Relaxed structures from a DFT study of Si on Al's site at the Sb core of the 30° Shockley partial in AlSb (F-43m)

They can include metastable forms and reference structures, such as a clean host or a free molecule. Learned potentials proposed many of the starting structures, and made any amorphous part.

The defect in the dipole's cell (Al287Sb288Si, charge -1), relaxed in r2SCAN:
576
Lattice="23.3494 -21.4254 1.0394 22.1577 21.4254 -0.9375 0 0 17.4789" pbc="T T T"
Sb 13.616 10.244 -0.398
Al 16.157 11.129 -0.261
Al 31.301 11.153 -0.333
Sb 18.731 6.681 -0.211
Sb 26.314 6.674 -0.178
Al 21.26 7.565 -0.175
Al 28.828 7.564 -0.237
Sb 21.238 10.241 -0.189
Sb 28.797 10.238 -0.242
Al 23.764 11.132 -0.183
Sb 16.187 13.811 -0.232
Al 18.726 14.697 -0.153
Al 26.297 14.709 -0.182
Sb 23.873 3.108 -0.091
Al 18.791 4.006 -0.138
Al 26.386 4 -0.118
Sb 23.776 13.809 -0.143
Sb 18.795 17.373 -0.059
Sb 26.361 17.383 -0.083
Al 16.47 0.444 0.026
Al 24.004 0.435 0.041
Al 21.335 18.281 -0.03
Sb 13.982 -0.455 0.106
Al 14.099 -3.113 0.301
Al 29.271 -3.12 0.254
Sb 31.915 -7.567 0.424
Sb 34.466 -3.912 0.417
Al 11.65 -6.745 0.489
Al 34.446 -6.617 0.525
Sb 11.595 -4.072 0.491
Sb 9.138 -7.614 0.631
Al 6.714 -3.093 0.754
Al 37.027 -3.067 0.912
Sb 6.811 -0.422 0.963
Al 4.329 0.471 1.024
Sb 44.876 -0.464 1.188
Al 42.385 0.448 1.244
Sb 4.625 3.136 1.324
Sb 37.191 -0.406 1.37
Al 7.208 3.971 1.409
Sb 7.251 6.662 1.506
Al 37.579 4.079 1.618
Sb 37.623 6.741 1.657
Al 9.799 7.533 1.701
Sb 12.406 3.017 1.841
Sb 35.072 3.26 1.811
Al 32.589 7.625 1.803
Sb 32.57 10.287 1.828
Al 12.346 11.166 1.762
Sb 14.901 6.656 1.869
Sb 30.096 6.683 1.938
Sb 17.43 10.237 1.936
Sb 10.29 -0.715 2.004
Al 14.933 3.968 1.953
Al 30.16 4.006 2.004
Sb 22.531 6.675 2.017
Al 17.437 7.555 1.959
Al 25.053 7.565 2.007
Sb 25.026 10.242 1.997
Al 19.965 11.127 1.993
Al 27.546 11.135 1.953
Sb 19.987 13.806 2.033
Sb 27.547 13.813 1.989
Sb 32.74 -0.455 2.12
Sb 20.075 3.115 2.067
Sb 27.654 3.108 2.069
Al 22.597 4 2.081
Al 22.517 14.702 2.05
Sb 22.58 17.379 2.144
Al 25.109 18.294 2.114
Sb 25.305 -0.46 2.219
Al 20.213 0.444 2.228
Al 27.814 0.435 2.181
Sb 17.698 -0.445 2.258
Al 12.674 0.358 2.289
Sb 20.399 -18.297 2.399
Al 22.921 -17.393 2.366
Sb 22.995 -14.716 2.446
Al 22.994 -6.689 2.448
Sb 22.929 -4.016 2.373
Al 17.865 -3.113 2.388
Al 25.451 -3.131 2.38
Al 17.976 -13.805 2.506
Al 25.524 -13.825 2.46
Sb 17.981 -11.134 2.53
Sb 25.55 -11.148 2.486
Al 28.086 -10.269 2.535
Al 20.498 -10.249 2.484
Sb 20.474 -7.576 2.462
Sb 28.077 -7.589 2.502
Al 15.42 -6.692 2.536
Sb 15.361 -4.02 2.473
Sb 30.566 -4.015 2.48
Al 33.092 -3.079 2.532
Al 30.609 -6.693 2.583
Al 35.053 0.72 2.618
Sb 33.17 -11.19 2.692
Al 12.93 -10.261 2.655
Sb 12.91 -7.589 2.668
Sb 35.718 -7.56 2.742
Si 10.4 -3.17 2.665
Al 7.913 -6.745 2.845
Sb 7.955 -4.061 2.906
Al 38.268 -6.703 2.982
Sb 38.327 -4.023 3.072
Al 40.891 -3.146 3.174
Sb 3.112 -0.45 3.223
Al 8.19 0.39 3.184
Al 0.61 0.454 3.298
Sb 41.143 -0.476 3.409
Al 38.649 0.397 3.508
Sb 8.495 3.055 3.605
Sb 38.803 3.098 3.751
Sb 11.075 6.605 3.922
Al 36.365 7.624 3.854
Al 11.065 3.896 3.953
Al 33.868 4.184 4.004
Sb 33.829 6.824 3.995
Al 13.607 7.543 4.029
Sb 13.615 10.242 3.972
Al 31.312 11.135 4.038
Al 28.834 7.569 4.128
Sb 28.799 10.242 4.128
Al 16.153 11.133 4.109
Sb 16.179 13.818 4.141
Sb 16.25 3.104 4.176
Sb 31.427 3.108 4.175
Al 18.783 3.997 4.232
Al 26.386 3.998 4.247
Sb 18.724 6.673 4.159
Sb 26.32 6.673 4.189
Al 21.254 7.56 4.195
Sb 21.236 10.237 4.179
Al 23.762 11.129 4.186
Sb 23.777 13.807 4.224
Al 18.72 14.699 4.22
Al 26.3 14.703 4.193
Al 31.52 0.41 4.328
Sb 23.875 3.107 4.273
Sb 18.783 17.376 4.321
Sb 26.367 17.38 4.266
Al 21.323 18.283 4.341
Sb 21.524 -0.453 4.402
Sb 29.022 -0.463 4.409
Al 16.406 0.439 4.436
Al 24.031 0.436 4.389
Sb 24.172 -18.291 4.542
Al 21.653 -3.124 4.544
Al 19.146 -17.401 4.601
Al 26.714 -17.393 4.555
Sb 26.788 -14.715 4.645
Al 21.736 -13.826 4.638
Sb 24.263 -7.583 4.641
Al 19.208 -6.687 4.643
Sb 19.141 -4.016 4.57
Sb 26.733 -4.028 4.587
Al 14.097 -3.121 4.649
Al 29.258 -3.126 4.63
Sb 13.884 -0.463 4.558
Sb 19.217 -14.721 4.673
Al 29.333 -13.84 4.716
Sb 29.365 -11.153 4.734
Sb 21.755 -11.148 4.665
Al 24.28 -10.259 4.666
Al 16.721 -10.25 4.722
Sb 16.695 -7.581 4.705
Al 26.793 -6.703 4.672
Sb 14.209 -11.142 4.81
Sb 31.919 -7.564 4.792
Sb 34.483 -3.91 4.781
Al 31.905 -10.261 4.851
Al 11.629 -6.713 4.857
Al 34.452 -6.617 4.891
Sb 11.579 -4.012 4.858
Sb 9.135 -7.623 5.022
Al 6.735 -3.132 5.168
Al 35.107 0.72 5.233
Al 37.065 -3.101 5.26
Sb 6.904 -0.463 5.361
Al 4.4 0.459 5.413
Sb 44.833 -0.459 5.562
Al 42.331 0.448 5.64
Sb 37.418 -0.473 5.716
Sb 4.634 3.131 5.696
Al 7.201 3.993 5.772
Sb 7.25 6.678 5.87
Al 37.604 4.082 5.951
Sb 37.63 6.743 6.013
Sb 35.114 3.237 6.132
Al 9.799 7.538 6.07
Al 12.346 11.168 6.131
Sb 12.395 3.038 6.224
Sb 14.899 6.656 6.243
Al 32.582 7.631 6.209
Sb 32.569 10.288 6.217
Al 14.94 3.969 6.331
Al 30.149 4.008 6.341
Sb 30.09 6.685 6.307
Al 17.437 7.553 6.329
Sb 17.43 10.235 6.303
Al 27.534 11.114 6.326
Sb 20.083 3.113 6.432
Sb 27.646 3.107 6.438
Al 22.603 3.998 6.448
Sb 22.531 6.671 6.384
Al 25.051 7.556 6.374
Sb 25.016 10.229 6.366
Al 19.965 11.123 6.361
Sb 19.988 13.801 6.398
Sb 27.522 13.784 6.369
Al 22.517 14.699 6.417
Sb 32.956 -0.394 6.473
Sb 22.583 17.375 6.502
Al 25.112 18.289 6.478
Sb 17.765 -0.458 6.583
Sb 25.275 -0.465 6.6
Al 20.262 0.443 6.571
Al 27.773 0.434 6.577
Al 22.915 -17.393 6.738
Sb 22.926 -4.019 6.742
Al 17.868 -3.129 6.744
Sb 20.387 -18.297 6.773
Sb 22.991 -14.716 6.816
Al 25.522 -13.822 6.83
Sb 20.472 -7.576 6.831
Al 22.991 -6.691 6.818
Sb 15.363 -4.041 6.822
Sb 30.59 -3.993 6.845
Al 25.446 -3.135 6.751
Al 12.648 0.411 6.796
Al 17.981 -13.803 6.87
Sb 17.982 -11.134 6.898
Sb 25.551 -11.143 6.856
Al 28.088 -10.263 6.909
Al 20.498 -10.249 6.852
Sb 28.085 -7.58 6.873
Al 15.43 -6.711 6.894
Al 33.122 -3.044 6.89
Al 12.938 -10.289 7.003
Sb 12.928 -7.627 6.994
Al 30.62 -6.677 6.951
Sb 33.17 -11.187 7.062
Sb 35.714 -7.558 7.114
Al 7.875 -6.762 7.234
Al 10.363 -3.24 7.187
Sb 7.869 -4.106 7.336
Al 38.261 -6.699 7.361
Sb 38.307 -4.017 7.467
Al 40.867 -3.134 7.552
Sb 3.104 -0.453 7.567
Al 0.612 0.457 7.637
Al 8.002 0.471 7.643
Sb 41.046 -0.455 7.815
Sb 10.381 -0.652 7.876
Al 38.544 0.478 7.96
Sb 8.462 3.108 7.988
Sb 38.782 3.153 8.135
Al 36.368 7.604 8.219
Al 11.06 3.912 8.34
Al 33.866 4.055 8.348
Sb 11.068 6.617 8.296
Sb 13.614 10.245 8.341
Sb 33.854 6.726 8.354
Al 13.606 7.548 8.401
Al 31.298 11.144 8.414
Sb 16.279 3.11 8.543
Sb 31.389 3.132 8.534
Sb 18.733 6.682 8.528
Al 28.828 7.556 8.502
Sb 28.795 10.228 8.5
Al 16.156 11.128 8.477
Sb 16.185 13.81 8.505
Al 31.603 0.469 8.616
Sb 23.876 3.105 8.645
Al 18.802 4.008 8.599
Al 26.388 3.997 8.62
Sb 26.313 6.67 8.561
Al 21.261 7.563 8.563
Sb 21.234 10.238 8.55
Al 23.759 11.126 8.557
Sb 23.762 13.801 8.597
Al 18.724 14.696 8.583
Al 26.281 14.696 8.568
Sb 29.095 -0.453 8.745
Sb 18.791 17.372 8.675
Sb 26.312 17.37 8.656
Al 21.329 18.281 8.702
Sb 21.514 -0.456 8.78
Al 24.017 0.433 8.77
Al 16.57 0.45 8.775
Sb 24.174 -18.291 8.909
Al 26.715 -17.392 8.926
Sb 19.136 -4.02 8.937
Al 21.648 -3.127 8.913
Sb 14.113 -0.49 8.861
Al 19.144 -17.392 8.976
Sb 19.212 -14.713 9.046
Sb 26.787 -14.714 9.012
Al 21.733 -13.821 9.008
Sb 21.755 -11.143 9.036
Al 24.28 -10.255 9.037
Sb 24.265 -7.578 9.011
Al 19.203 -6.692 9.014
Al 26.796 -6.696 9.041
Sb 26.74 -4.019 8.955
Al 14.141 -3.169 9.029
Al 29.269 -3.121 8.993
Al 29.335 -13.848 9.093
Sb 29.364 -11.159 9.106
Al 16.714 -10.26 9.092
Sb 16.691 -7.59 9.076
Sb 14.201 -11.156 9.179
Al 31.903 -10.262 9.222
Sb 31.914 -7.564 9.164
Al 11.689 -6.859 9.228
Sb 11.708 -4.232 9.227
Sb 34.466 -3.91 9.156
Al 34.446 -6.616 9.264
Sb 9.141 -7.628 9.393
Al 6.658 -3.131 9.544
Al 37.028 -3.066 9.65
Sb 6.721 -0.45 9.773
Al 4.263 0.477 9.812
Sb 44.859 -0.463 9.906
Al 42.372 0.45 9.971
Sb 37.192 -0.405 10.106
Sb 4.612 3.138 10.078
Al 7.192 3.984 10.182
Sb 7.245 6.672 10.257
Al 37.578 4.083 10.358
Sb 37.619 6.747 10.398
Al 9.795 7.539 10.45
Al 32.587 7.617 10.544
Al 12.346 11.169 10.502
Sb 12.444 3.063 10.577
Sb 35.071 3.26 10.55
Sb 14.915 6.677 10.609
Sb 32.572 10.276 10.57
Al 14.971 3.996 10.694
Al 30.158 4.001 10.744
Sb 30.095 6.677 10.679
Al 17.449 7.566 10.699
Al 25.052 7.56 10.746
Sb 17.432 10.244 10.676
Sb 25.019 10.233 10.737
Al 19.965 11.129 10.733
Al 27.536 11.12 10.693
Sb 27.531 13.79 10.732
Sb 20.087 3.116 10.804
Sb 27.652 3.106 10.81
Al 22.605 4.001 10.818
Sb 22.533 6.674 10.756
Sb 19.979 13.805 10.772
Al 22.507 14.698 10.792
Sb 10.447 -0.683 10.861
Sb 32.739 -0.454 10.86
Al 27.812 0.433 10.922
Sb 22.554 17.373 10.883
Al 25.074 18.285 10.862
Sb 17.787 -0.456 10.987
Sb 25.302 -0.461 10.96
Al 12.844 0.434 11.002
Al 20.275 0.447 10.962
Sb 20.394 -18.296 11.138
Al 22.916 -17.39 11.105
Sb 22.923 -4.015 11.113
Al 17.889 -3.128 11.126
Al 25.447 -3.132 11.12
Sb 22.991 -14.713 11.184
Al 17.973 -13.804 11.246
Al 25.521 -13.823 11.199
Sb 25.548 -11.145 11.225
Al 20.494 -10.247 11.224
Sb 20.47 -7.574 11.203
Sb 28.075 -7.589 11.243
Al 22.991 -6.688 11.188
Sb 15.395 -4.044 11.214
Sb 30.565 -4.014 11.221
Sb 17.976 -11.133 11.273
Al 28.084 -10.269 11.279
Al 15.435 -6.714 11.272
Al 30.607 -6.692 11.324
Al 33.091 -3.079 11.272
Sb 33.169 -11.186 11.433
Al 12.949 -10.316 11.394
Sb 12.949 -7.667 11.408
Al 10.432 -3.308 11.397
Al 35.054 0.72 11.358
Sb 35.718 -7.558 11.481
Al 7.882 -6.739 11.595
Al 38.268 -6.702 11.72
Sb 7.898 -4.079 11.675
Sb 38.328 -4.022 11.811
Al 40.892 -3.145 11.912
Al 8.171 0.388 11.924
Sb 3.02 -0.458 11.967
Al 0.545 0.462 12.033
Sb 41.142 -0.474 12.144
Al 38.648 0.399 12.246
Sb 8.517 3.046 12.348
Sb 38.8 3.101 12.492
Al 36.367 7.622 12.606
Al 11.092 3.896 12.709
Al 33.868 4.182 12.746
Sb 11.079 6.606 12.66
Sb 33.83 6.821 12.737
Sb 13.615 10.247 12.712
Al 13.611 7.55 12.77
Al 16.154 11.136 12.85
Al 31.31 11.141 12.775
Sb 16.277 3.114 12.914
Sb 31.426 3.107 12.917
Sb 18.734 6.681 12.898
Sb 26.32 6.672 12.929
Al 21.261 7.564 12.934
Al 28.834 7.567 12.869
Sb 21.236 10.239 12.919
Sb 28.8 10.238 12.867
Al 23.76 11.128 12.925
Sb 16.177 13.821 12.881
Al 26.287 14.702 12.93
Sb 23.875 3.108 13.015
Al 18.801 4.007 12.97
Al 26.386 3.997 12.989
Sb 23.768 13.803 12.964
Al 18.718 14.7 12.962
Sb 26.332 17.375 13.012
Al 16.504 0.448 13.139
Al 24.037 0.436 13.138
Al 31.518 0.41 13.07
Sb 18.778 17.376 13.064
Al 21.317 18.282 13.09
Sb 14.028 -0.469 13.232
Sb 21.533 -0.452 13.16
Sb 29.019 -0.462 13.152
Sb 24.158 -18.288 13.284
Al 19.143 -17.399 13.341
Al 26.701 -17.386 13.306
Sb 19.141 -4.015 13.325
Sb 26.73 -4.026 13.328
Al 21.653 -3.124 13.291
Sb 19.214 -14.719 13.415
Sb 26.781 -14.709 13.386
Al 21.733 -13.823 13.378
Sb 21.751 -11.145 13.406
Al 24.277 -10.257 13.407
Sb 24.26 -7.581 13.382
Al 19.207 -6.687 13.39
Al 26.79 -6.701 13.413
Al 14.117 -3.143 13.383
Al 29.256 -3.125 13.37
Al 29.33 -13.844 13.471
Sb 29.364 -11.156 13.478
Al 16.719 -10.249 13.47
Sb 16.695 -7.58 13.458
Sb 31.918 -7.564 13.533
Sb 34.484 -3.91 13.521
Sb 14.21 -11.146 13.576
Al 31.904 -10.261 13.595
Al 11.672 -6.772 13.582
Al 34.453 -6.617 13.632
Sb 11.659 -4.125 13.606
Sb 9.147 -7.622 13.751
Al 6.683 -3.117 13.886
Al 37.067 -3.101 14
Al 35.111 0.719 13.974
Sb 6.785 -0.443 14.073
Al 4.313 0.468 14.131
Sb 44.81 -0.46 14.314
Al 42.315 0.448 14.385
Sb 4.626 3.131 14.434
Sb 37.423 -0.474 14.457
Al 7.215 3.952 14.529
Sb 7.254 6.649 14.613
Al 37.604 4.082 14.696
Sb 37.63 6.744 14.765
Al 9.8 7.529 14.812
Sb 10.29 -0.599 14.939
Sb 35.114 3.236 14.873
Al 32.582 7.634 14.948
Al 12.345 11.166 14.872
Sb 12.442 3.048 14.953
Sb 14.913 6.674 14.979
Sb 30.091 6.687 15.049
Sb 17.435 10.244 15.043
Sb 32.57 10.292 14.954
Al 14.958 3.991 15.064
Al 30.149 4.01 15.082
Sb 22.533 6.674 15.126
Al 17.447 7.565 15.068
Al 25.053 7.561 15.114
Sb 25.021 10.235 15.106
Al 19.969 11.128 15.102
Al 27.539 11.125 15.061
Sb 19.99 13.804 15.14
Sb 27.535 13.796 15.097
Sb 32.958 -0.394 15.212
Sb 20.082 3.116 15.176
Sb 27.645 3.109 15.18
Al 22.602 4 15.19
Al 22.518 14.701 15.159
Al 25.112 18.288 15.227
Sb 17.757 -0.45 15.346
Al 20.255 0.446 15.326
Al 27.771 0.435 15.322
Sb 22.584 17.375 15.251
Sb 25.272 -0.463 15.351
Al 12.671 0.386 15.37
Sb 20.381 -18.297 15.513
Al 22.906 -17.391 15.48
Sb 22.924 -4.017 15.489
Al 17.862 -3.121 15.501
Al 25.445 -3.133 15.494
Sb 22.988 -14.713 15.556
Al 17.98 -13.801 15.614
Al 25.518 -13.819 15.571
Sb 17.98 -11.131 15.645
Sb 25.55 -11.141 15.595
Al 28.088 -10.261 15.65
Al 20.497 -10.246 15.597
Sb 20.47 -7.574 15.578
Sb 28.085 -7.579 15.612
Al 15.425 -6.693 15.644
Al 22.99 -6.689 15.562
Sb 15.354 -4.023 15.588
Sb 30.59 -3.992 15.585
Al 33.122 -3.044 15.63
Al 30.62 -6.677 15.691
Sb 33.17 -11.194 15.801
Al 12.936 -10.272 15.77
Sb 12.922 -7.608 15.772
Al 10.368 -3.097 15.753
Sb 35.713 -7.559 15.855
Al 7.885 -6.726 15.948
Sb 7.902 -4.068 16.028
Al 38.26 -6.699 16.103
Sb 38.307 -4.017 16.209
Al 40.868 -3.135 16.297
Sb 3.08 -0.454 16.309
Al 8.223 0.378 16.278
Al 0.598 0.458 16.385
Sb 41.049 -0.458 16.567
Al 38.546 0.474 16.706
Sb 8.503 3.047 16.723
Sb 38.784 3.149 16.876
Sb 11.077 6.605 17.031
Al 36.366 7.614 16.969
Al 11.072 3.895 17.063
Al 33.867 4.057 17.088
Sb 33.855 6.73 17.094
Al 13.608 7.547 17.138
Sb 16.266 3.111 17.283
Sb 31.391 3.134 17.274
Al 31.606 0.471 17.356
Sb 21.495 -0.452 17.539
Sb 29.098 -0.453 17.485
Sb 24.172 -18.29 17.646
Al 19.144 -17.394 17.719
Al 26.714 -17.389 17.662
Sb 19.132 -4.012 17.69
Sb 26.742 -4.018 17.695
Al 21.645 -3.123 17.66
Sb 19.215 -14.715 17.787
Sb 26.787 -14.712 17.751
Al 29.338 -13.854 17.827
Al 21.735 -13.822 17.75
Sb 29.366 -11.163 17.843
Sb 21.757 -11.144 17.776
Al 24.282 -10.255 17.777
Al 16.712 -10.25 17.838
Sb 16.684 -7.578 17.825
Sb 24.268 -7.579 17.751
Al 19.198 -6.685 17.761
Al 26.797 -6.695 17.78
Sb 14.198 -11.142 17.938
Al 31.904 -10.265 17.96
